{"compound": "alpha-quartz SiO2", "space_group": "P3221", "system": "Hf on Si's site next to Zr on Si's site, charge -1, spin 1/2, about C1 symmetry, nucleus: Hf with 4 O at 1.92 to 1.95 Å, part of the defect, 3.06 Å from the atom with the most spin", "method": "r2SCAN on HSE06 geometries", "remark": "hardly checked against measurements for such a metal; a lower, rearranged state exists; the isotropic part lacks core polarization", "isotropic component of the ¹⁷⁷Hf hyperfine tensor [MHz]": 140, "¹⁷⁷Hf dipolar HFC A_dip (A∥ = A_iso + 2A_dip) [MHz]": 14.0}
{"compound": "bare α-Al2O3(0001)", "system": "Cl atom (in C2H6ClSi; bonded to Si) of reacted SiMe2Cl2 (split into C2H6ClSi (on O) and Cl (on Al)), coverage 0.73 per nm²", "method": "r2SCAN ΔSCF on r2SCAN+rVV10 geometries", "remark": "not checked against measurements; other products may be lower", "core-level Cl 2p3/2 binding-energy shift (relative to Cl bonded to Si in gaseous SiMe2Cl2) [eV]": -1.53, "initial-state part of the Cl 2p3/2 shift (relative to Cl bonded to Si in gaseous SiMe2Cl2) [eV]": -0.57, "final-state (screening) part of the Cl 2p3/2 shift (relative to Cl bonded to Si in gaseous SiMe2Cl2) [eV]": -0.96}
{"compound": "reconstructed m-HfO2(001) (initially bare) with 11.4 per nm² of O→2 F substitutions", "system": "recoil ejection of HfF4 from the surface, kick along the outward surface normal applied to HfF4 as a unit, bridging ligands included, 2 Hf-O, 1 Hf-F and 4 F-Hf surface bonds, Hf 1.22 Å beneath the topmost atom, 1.06 nm² supercell, T = 0 K", "method": "r2SCAN+rVV10 on r2SCAN geometries", "remark": "not checked against measurements", "E_removal (neutral HfF4 to infinite separation, unrelaxed) [eV]": 14.06}